When an B interstitial at the Σ5 (310)/[001] symmetric tilt GB in CoSi2 (fluorite structure) (solute coverage of one atom per 0.89 nm²) is calculated with DFT-r2SCAN (remark: not checked against measurements; it's nearly two separate defects in one place; may depend strongly on the coverage; the host has moments that may be an artifact; the fracture surfaces are metastable), the free-surface segregation energy from its most stable form, which pushes one Co off its site into an interstice, in bulk CoSi2 (negative if bound) (solute at its most stable site on either fracture surface) is -1.09 eV.